Calculated properties

r²SCAN gives interstitial-type H defect in an electrode/dielectric/electrode stack of Ru(0001) and amorphous Al2O3 (interface 1, 3.4 Å from the electrode's outermost plane, within the amorphous Al2O3, 10.5×10¹³ per cm²) (remark: one site in one model) a number of electrons transferred from the defect to the electrode (Bader) of 0.50, a q_B(H), the net Bader charge of 0.59 e and a minimum bond length at the H atom (H–O bond) of 0.970 Å. LAK gives Nb on Hf's site in a stack of monoclinic HfO2(010) between Mo(110) electrodes (2.4 Å from the electrode's outer plane at interface 1, at a site bonded to 1 Mo + 5 O, 9.4×10¹³ per cm²) (remark: one site in one model; includes another atom's leaving its site) a number of electrons transferred from the defect to the electrode (Bader) of -0.49 and a q_B(Nb), the net Bader charge of 1.68 e. r²SCAN predicts that substitutional Mg_Hf in an a-HfO2/a-SiO2 stack between TiN(001) electrodes with an O excess of 1.7 nm⁻² (interface 1 (with the amorphous HfO2), 2.5 Å from the electrode's outermost plane, site with 1 N + 6 O neighbours, 8.6×10¹³ per cm²) (remark: one site in one model) has a number of electrons transferred from the defect to the electrode (Bader) of -0.86, a minimum bond length at the Mg atom (Mg–O bond) of 2.000 Å and a q_B(Mg), the net Bader charge of 1.76 e. LAK predicts that interstitial C in a stack of monoclinic HfO2(010) between TiN(001) electrodes with 7.5 more O per nm² (0.7 Å from the electrode's outer plane at interface 1, 9.4×10¹³ per cm²) (remark: one site in one model) has a number of electrons transferred from the defect to the electrode (Bader) of 0.78 and a q_B(C), the net Bader charge of 0.96 e.